Calculated properties

NbPtCu4 (F-43m), -1.6% biaxial strain in the (110) plane; HSE06; density of states within about 0.2 eV of the Fermi level: 0.425 states/eV per atom; energy relative to the unstrained cell: 7.102 meV/atom; mean in-plane stress, positive in tension: -5.623 GPa
CaCu (No. 221); r2SCAN; density of states within about 0.2 eV of the Fermi level: 0.720 states/eV per atom; mean Fermi velocity: 6.386 10⁵ m/s; Drude plasma energy (mean over directions): 6.548 eV; resistivity times mean free path, ρλ (mean over directions): 8.766 10⁻¹⁶ Ω m²
Ru3As2 (No. 164), on the lattice of Ru3P2; r2SCAN; density of states within about 0.2 eV of the Fermi level: 0.459 states/eV per atom
Ti4Pt3Cu (Pmmm); optB88-vdW; density of states within about 0.2 eV of the Fermi level: 1.105 states/eV per atom
NbW2CN2 (No. 38); LDA; density of states within about 0.2 eV of the Fermi level: 0.341 states/eV per atom
Co2AgAl (No. 156), +1% uniaxial strain along [1-100]; rMS-RPBEl; density of states within about 0.2 eV of the Fermi level: 0.572 states/eV per atom; mean Fermi velocity: 3.500 10⁵ m/s; spin polarisation near the Fermi level: -41.16 %; largest spin moment on one atom: 1.943 μB
Ti3S2Se3Te (No. 156), +1.8% shear strain between [11-20] and [1-100]; LDA; density of states within about 0.2 eV of the Fermi level: 0.385 states/eV per atom; energy relative to the unstrained cell: 0.948 meV/atom; shear stress: 0.814 GPa
Pb2CdSnTe4 (No. 99), -2.4% biaxial strain in the (110) plane, other dimensions held; LDA; density of states within about 0.2 eV of the Fermi level: 0.136 states/eV per atom
Ti4PdHg (No. 123); r2SCAN; density of states within about 0.2 eV of the Fermi level: 0.709 states/eV per atom
CaAlF6 (No. 225), -0.75% uniaxial strain along [111]; PBEsol; density of states within about 0.2 eV of the Fermi level: 1.374 states/eV per atom; energy relative to the unstrained cell: 0.050 meV/atom; uniaxial stress, positive in tension: -0.143 GPa
Zn5Cu3 (No. 123); r2SCAN; density of states within about 0.2 eV of the Fermi level: 0.216 states/eV per atom
MoZn2Ga (P4/mmm); LDA; density of states within about 0.2 eV of the Fermi level: 0.655 states/eV per atom; mean Fermi velocity: 3.333 10⁵ m/s
Zr3Rh2PdAl3 (P-62m); r2SCAN; density of states within about 0.2 eV of the Fermi level: 0.465 states/eV per atom
Ga3AlN2Sb2 (Cmm2); r2SCAN; density of states within about 0.2 eV of the Fermi level: 0.228 states/eV per atom
BaSrPdAg (Amm2), +2% biaxial strain in the (001) plane, other dimensions held; HSE06; density of states within about 0.2 eV of the Fermi level: 0.458 states/eV per atom; mean Fermi velocity: 5.451 10⁵ m/s; energy relative to the unstrained cell: 5.069 meV/atom; mean in-plane stress, positive in tension: 1.207 GPa
AlTiPt6 (No. 123), on the lattice of MgTiPt6; r2SCAN; density of states within about 0.2 eV of the Fermi level: 0.498 states/eV per atom
Sc4Co (No. 87), +1% biaxial strain in the (100) plane, other dimensions held; MS0; density of states within about 0.2 eV of the Fermi level: 1.105 states/eV per atom
PdSiSO2 (No. 51), at 4 GPa; MS-B86bl; density of states within about 0.2 eV of the Fermi level: 0.037 states/eV per atom
ZrRuZn2 (P4/mmm), on the lattice of ZrRuAu2; AM05; density of states within about 0.2 eV of the Fermi level: 0.670 states/eV per atom
CoN (cobalt mononitride) (No. 216), at 9 GPa; WC; density of states within about 0.2 eV of the Fermi level: 0.697 states/eV per atom; mean Fermi velocity: 5.088 10⁵ m/s
AgZr3 (No. 139); r2SCAN+rVV10; density of states within about 0.2 eV of the Fermi level: 1.153 states/eV per atom; mean Fermi velocity: 2.888 10⁵ m/s
MgZr2Au (No. 99); HSE06; density of states within about 0.2 eV of the Fermi level: 0.297 states/eV per atom; mean Fermi velocity: 6.119 10⁵ m/s
Lu3GaN (No. 221), on the lattice of Sc3GaN; vdW-DF2; density of states within about 0.2 eV of the Fermi level: 0.322 states/eV per atom
Rh3Ir (Pm-3m); LDA+SOC; density of states within about 0.2 eV of the Fermi level: 1.248 states/eV per atom; mean Fermi velocity: 4.857 10⁵ m/s